First-principles data

According to r²SCAN+rVV10, HgK2GeCl6 (R3) has an electron density of states mass of 0.78 m_e, an effective density of conduction states at 300 K of 1.7e+19 per cm³, a distance to the next conduction band of 3.06 eV, a hole mass of 0.67 m_e, a hole density of states mass of 2.5 m_e and an effective density of valence states at 300 K of 1e+20 per cm³.
At the r²SCAN+U shifted to the HSE06 gap level, AlIn2FeO6 (R3) shows an onset of direct absorption at 1 per μm of 3.93 eV, a theoretical onset above band gap of 0.12 eV, an onset of direct absorption at 10 per μm of 4.40 eV, a direct absorption at 589 nm of 0.00 per μm and an efficiency of an ideal solar cell 0.5 μm thick by direct absorption of 0.1 %.
At the HSE06 hybrid DFT level, InNiNaCl6 (P-31c) shows a theoretical least direct gap of 4.87 eV.
At the r2SCAN meta-GGA level, Zr2YCa3N6 (C2/m) shows a mean Bader basin volume (Ca) of 11.8 Å³, a mean Bader basin volume (Y) of 12.6 Å³, a mean Bader basin volume (Zr) of 11.1 Å³ and a mean Bader basin volume (N) of 15.9 Å³.
At the r2SCAN meta-GGA level, Pt2RhMo (I-4m2) shows a shear modulus of 128 GPa, a Young's modulus of 335 GPa, a Poisson ratio of 0.31, a density of 16.5 g/cm³, a hydrostatic bulk modulus of 292 GPa and a universal anisotropy index of 0.67.
According to r2SCAN meta-GGA, NiMgY (C2/m) has a formation energy of -0.27 eV/atom.
At the r2SCAN meta-GGA level, ZnIr2Mg2 (Immm) shows a resistivity times mean free path along worst axis of 52.5 ×10⁻¹⁶ Ω m².
According to r²SCAN+rVV10, Rb8As2Se (Immm) has an electrons per atom (filled shells, Se 4p) of 5.4 and a band centre from the valence band top (filled shells, Se 4p) of -2.15 eV.
At the r2SCAN meta-GGA level, Co3GdB2 (P6/mmm) shows a largest spin moment within a sphere of 7.05 μB.
At the r²SCAN+rVV10 level, BaAl2Se4 (Cccm) shows a gap slope with pressure of 0.1 meV/GPa, a theoretical gap slope with log volume of 0.00 eV and a hydrostatic bulk modulus of 32.5 GPa.
At the r2SCAN meta-GGA level, Cu5Ni5La2 (Pmmm) shows a width of hyperbolic range of 0.00 eV and a mean interband ε2 from 800 to 2500 nm of 51.
At the r2SCAN meta-GGA level, FePt12Al3 (P4/mmm) shows a magnetic moment of 0.00 μB/atom.